Computed values

1. Cl as an interstitial at the interface of TiSi(001) on Si(111), 1.95×10¹⁴ per cm²: r2SCAN (remark: another sort of site lies lower; the contact is strongly strained; an idealized interface; this method failed its lab check) energy of an interstitial in bulk Si relative to the main interface site 1.08 eV, ΔE (interface interstitial minus main interface site) 0.00 eV, total energy with the impurity replacing Si in the first atomic layer of TiSi minus that with it at the main interface site -1.18 eV, energy change on moving from the main interface site to an interstitial site in the interior of TiSi 2.05 eV, energy for Si-site substitution in the TiSi interior with respect to the main interfacial site 0.32 eV